DFT results

- tetragonal strontium titanium trioxide in I4/mcm, no. 140, magnesium-for-titanium substitution, total spin moment of 0 μB in the 0 charge state and 1 μB in the -1 charge state, with a metastable structure in the -1 charge state: DD-r2SCAN (remark: one charge is never the lowest (negative U); one vibration describes it poorly; depends on the cell's size; may include a distortion of the host itself; such values missed their lab check) effective phonon energy (charge 0, along the 0/-1 configuration coordinate) 59 meV, effective phonon energy (charge -1, along the 0/-1 configuration coordinate) 29 meV